First-principles data

crystal  method  remark  result
lead zirconate/SrHf<sub>x</sub>Sn<sub>1−x</sub>O<sub>3</sub> (x = 0.5) interface, strained to SrZrO<sub>3</sub> (001)  a dielectric-dependent hybrid+SOC  this method failed a lab check: barrier for electrons  CBO (SrHf<sub>0.5</sub>Sn<sub>0.5</sub>O<sub>3</sub> − PbZrO<sub>3</sub>) 1.541 eV
In<sub>x</sub>Ga<sub>1−x</sub>Sb (x = 0.0625)/In<sub>0.375</sub>Al<sub>0.625</sub>As<sub>0.4375</sub>Sb<sub>0.5625</sub> interface, strained to GaSb (001)  HSE06+SOC  -  CBO (In<sub>0.375</sub>Al<sub>0.625</sub>As<sub>0.4375</sub>Sb<sub>0.5625</sub> − In<sub>0.0625</sub>Ga<sub>0.9375</sub>Sb) 0.180 eV; VBO (In<sub>0.0625</sub>Ga<sub>0.9375</sub>Sb − In<sub>0.375</sub>Al<sub>0.625</sub>As<sub>0.4375</sub>Sb<sub>0.5625</sub>) 0.526 eV; calculated band gap of In<sub>0.0625</sub>Ga<sub>0.9375</sub>Sb 0.499 eV; calculated band gap of In<sub>0.375</sub>Al<sub>0.625</sub>As<sub>0.4375</sub>Sb<sub>0.5625</sub> 1.206 eV